Within a search for surface states (r2SCAN), Mg2GeSiN4 (space group Pc) (remark: may differ on a face or cut of like energy) is found to have a calculated part of the gap that surface states fill of 2.09 eV, a calculated reach of filled surface states into the gap of 0.88 eV and a calculated reach of empty surface states into the gap of 1.20 eV.
Within a search for surface states (r2SCAN), W2TiO8 (space group C2/c) (face: (1 1 0), atoms: as cut) is found to have a calculated part of the gap that surface states fill of 1.09 eV, a calculated reach of filled surface states into the gap of 0.99 eV and a calculated reach of empty surface states into the gap of 0.10 eV.
Within a search for surface states (r2SCAN+rVV10), AlZn2AgS4 (space group I-42m) (face: (1 1 0)) is found to have a calculated part of the gap that surface states fill of 0.07 eV, a calculated reach of filled surface states into the gap of 0.07 eV and a calculated reach of empty surface states into the gap of 0.00 eV.
Within a search for surface states (r2SCAN), CdBeGe2P4 (space group I-4) (face: (1 1 0)) is found to have a calculated part of the gap that surface states fill of 0.57 eV, a calculated reach of filled surface states into the gap of 0.05 eV and a calculated reach of empty surface states into the gap of 0.53 eV.
Within a search for surface states (r2SCAN), Zn2CaN2 (space group P-3m1) (face: (1 0 1)) is found to have a calculated part of the gap that surface states fill of 0.04 eV, a calculated reach of filled surface states into the gap of 0.01 eV and a calculated reach of empty surface states into the gap of 0.03 eV.
TaCuO3 (space group R-3c) (face: (1 0 0), atoms: as cut) was studied in a search for surface states (r2SCAN), where its calculated part of the gap that surface states fill equals 0.31 eV, its calculated reach of filled surface states into the gap equals 0.06 eV and its calculated reach of empty surface states into the gap equals 0.25 eV.
iridarsenite (iridium diarsenide) (space group P2_1/c) (face: (0 0 1)) was studied in a search for surface states (r2SCAN+rVV10), where its calculated part of the gap that surface states fill equals 0.92 eV.
CdBeSi2P4 (space group I-4) (face: (1 1 0)) was studied in a search for surface states (r2SCAN+rVV10), where its calculated part of the gap that surface states fill equals 0.75 eV, its calculated reach of filled surface states into the gap equals 0.08 eV and its calculated reach of empty surface states into the gap equals 0.67 eV.